{"formula": "splitting of Al(CH3)Cl2* into co-products AlCl2* and CH3* on the (0001) face of ruthenium", "xc": "harmonic transition-state theory on RPBE//rev-vdW-DF2", "remark": "a bond is so stretched that an adsorbate may be little more than its pieces; no saddle, as the path falls straight to the products", "log₁₀ of the forward rate constant kf (s⁻¹) at 200 °C": 10.6, "log₁₀ of the forward rate constant kf (s⁻¹) at 300 °C": 10.7, "log₁₀ of the forward rate constant kf (s⁻¹) at 400 °C": 10.7}
{"formula": "(2×1) Si(100) with H on every dimer atom, one each", "case": "etch step (*Si)2(*SiH)SiH + F2(g) → (*Si)2(*SiH)SiF + HF(g) (F2 replacing H), 1.18 nm² slab cell", "xc": "rev-vdW-DF2//r2SCAN+rVV10", "remark": "not checked against measurements", "overall reaction energy, separated reactants to separated products [eV]": -6.41, "reaction energy with products still adsorbed, relative to the separated reactants [eV]": -6.75, "desorption energy of the volatile product [eV]": 0.34}
{"formula": "formation of PtH2(CH3)2(CO)2 from Pt(CH3)2(CO)2 and H2 by gas-phase oxidative addition", "xc": "ωB97M-V//ωB97X-D3(BJ)", "remark": "this method missed its lab check on activation energies", "enthalpy of activation at 298 K (singlet pathway, from separated reactants) [kJ mol⁻¹]": 107.5}
{"formula": "amorphous oxide of Ga and Zn in the atomic ratio 5:1", "case": "O atom (bonded to 2 Ga and 1 Zn; 3.87 Å from the defect) at an O vacancy (charge 0; the missing O was bonded to 3 Ga; nearest metals Ga at 1.6 Å, Ga at 1.6 Å, Ga at 2.3 Å, Ga at 3.3 Å and Ga at 3.7 Å)", "xc": "DFT-r2SCAN", "remark": "not checked against measurements; a learned potential made the glass; with the core hole its sign may differ", "initial-state O 1s core-level binding energy shift relative to the O average in the defect-free film [eV]": -0.14, "initial-state O 1s core-level binding energy shift relative to the same atom in the defect-free structure [eV]": 0.14}
{"formula": "orthorhombic titanium disilicide", "sg": "Fddd, No. 70", "case": "migration of the Cl interstitial, stable configuration: substitutional Cl on the Si sublattice plus the ejected Si atom", "xc": "RPBE on rescaled r2SCAN geometries", "remark": "not checked against measurements", "migration energy for three-dimensional diffusion excluding zero-point energy [eV]": 1.42, "activation energy for three-dimensional migration including r2SCAN zero-point energy [eV]": 1.41}
{"formula": "self-trapped holes (a peroxide at charge +2) in amorphous InGaZnO4", "case": "on atoms within a few Å of an O site at the top of the valence band, originally bonded to Zn at 1.91 Å, In at 2.04 Å, In at 2.10 Å, Fermi level at the conduction band minimum, against the perfect film", "xc": "DFT-HSE06", "remark": "a learned potential made the glass; not checked against measurements, and a related check on crystals missed; a single hole may be bound too weakly; one site in one model", "charged-state formation energy (q = +1) [eV]": 1.83}
{"formula": "Σ21(4-21)[11-2] STGB in fcc Ir", "xc": "RPBE", "remark": "the same calculation in r2SCAN missed its lab check", "grain boundary energy [J m⁻²]": 1.606}
{"formula": "clean (110) surface of tungsten", "case": "reaction HfCp(NMe2)3 → C11H22HfN3* + H* (by C-H scission; HfCp(NMe2)3 = (cyclopentadienyl)tris(dimethylamido)hafnium) at a full inhibitor layer of trimethoxy(propyl)silane (bound by Si(nPr)(OMe)3 → SiC5H13O2* + CH2O* + ½ H2; 2.0 per nm²), less one molecule per cell,, 1.48 nm² surface unit cell, gas-phase pressure of 10 Pa", "xc": "transition-state theory on r2SCAN+rVV10", "remark": "not checked against measurements; assumes that the H is carried off; the reference layer relaxed to a lower form; with estimated vibrations", "log10 of the site-normalised net rate (s⁻¹) at 150 °C, parallel reactions not considered": 4.1, "log10 of the site-normalised net rate (s⁻¹) at 250 °C, parallel reactions not considered": 4.1, "log10 of the site-normalised net rate (s⁻¹) at 350 °C, parallel reactions not considered": 3.8}
{"formula": "clean (110) surface of molybdenum", "case": "reaction Mo(NMe2)4 → C8H23MoN4* + H* (by C-H scission; Mo(NMe2)4 = tetrakis(dimethylamido)molybdenum) at a full inhibitor layer of butanethiol (bound by BuSH → C4H9S* + ½ H2; 5.9 per nm²), less one molecule per cell,, in-plane cell area 1.54 nm²", "xc": "r2SCAN+rVV10", "remark": "an unconfirmed saddle", "partial charge of the reacting C atom at the transition state from Bader analysis [e]": 0.39, "partial charge of the reacting H atom at the transition state from Bader analysis [e]": -0.25}
{"formula": "(101) surface of α-cristobalite SiO2 with a single-silanol density of 4.9 nm⁻²", "case": "etch step (*O)3Si(OCH3) + HF(g) + H2O(g) → (*O)3SiF + CH3OH(g) + H2O(g) (HF replacing OCH3, with H2O as the proton's relay), A_cell = 1.63 nm²", "xc": "rev-vdW-DF2//r2SCAN+rVV10", "remark": "r2SCAN+rVV10 missed its lab check on barriers", "Ea (from the adsorbed state) [eV]": 1.17, "E(TS) − E(separated reactants) [eV]": -0.15, "energy barrier for the back reaction from the adsorbed product complex [eV]": 0.96, "effective activation energy Ea,eff (largest rise from any state to any subsequent state, desorption included) [eV]": 1.20}
{"formula": "the Al vacancy on Al/Pt-terminated fluorite PtAl2(110)", "case": "ideal cut", "xc": "r2SCAN + transition-state theory with r2SCAN vibrations", "remark": "this method missed its lab check on pure metals' adatoms; this ideal face wouldn't be stable in equilibrium", "log10 of the defect diffusivity perpendicular to [-110] in cm²/s at 300 °C": -8.7, "log10 of the surface mass-transport diffusivity δD (cm³/s) at 100 °C across [-110], stoichiometric crystal": -33.9, "log10 of the surface mass-transport diffusivity δD (cm³/s) at 300 °C across [-110], stoichiometric crystal": -25.3, "log10 of the surface mass-transport diffusivity δD (cm³/s) at 400 °C across [-110], stoichiometric crystal": -22.9}
{"formula": "an extra La atom in amorphous SiOCN with 11% H", "case": "charge +2, Fermi level at mid-gap, mean over cells' lowest sites", "xc": "DD-PBE0 on r2SCAN geometries", "remark": "not checked against measurements; the glass is a bond-switching model; charge or spin leaves the guest in some cells", "E_sol (ref. free La atom) [eV]": -4.28}
{"formula": "N_O defect in a-In-Zn-O (In/Zn = 1/2)", "case": "on a fourfold-coordinated O site with In neighbors at 2.11, 2.13, 2.26 and 2.32 Å in the defect-free host", "xc": "HISS", "remark": "a learned potential made the glass; not checked against measurements, and a related check on crystals missed; one site in one model", "O vacancy filling energy relative to ½N2 (q = 0 empty, q = -1 filled, EF at the CBM, negative if exothermic) [eV]": 0.11, "O vacancy filling energy relative to ½N2 (q = +2 empty, q = -1 filled, EF at the CBM, negative if exothermic) [eV]": -0.91}
{"formula": "(100) orthorhombic hafnium monosilicide surface", "sg": "Pnma, No. 62", "case": "outer planes as cut: Hf/Hf/Si/Si at depths of 0.0/1.0/1.9/2.5 Å, axes: 6.9 × 3.8 × 5.2 Å", "xc": "rev-vdW-DF2", "remark": "not checked against measurements", "WF [eV]": 3.89}
{"formula": "the gas-phase silylation SiHCl3 + Si2H6 → SiH3SiCl3 + SiH4", "xc": "PBE0-D3(BJ)//ωB97X-D3(BJ)", "remark": "not checked against measurements", "ΔH_rxn at 298 K [kJ mol⁻¹]": -2.9}
{"formula": "elementary step OC(O)C(O)O* → 2CO2* on the Cu(111) surface", "xc": "r2SCAN+rVV10//rev-vdW-DF2", "remark": "the same calculation in rev-vdW-DF2 missed its lab check", "activation energy from the adsorbed reactant [eV]": 1.05}